Computed values

[r2SCAN+rVV10] rhombohedral CdAl4As4S (space group No. 160): formation energy from the elements = -0.66 eV/atom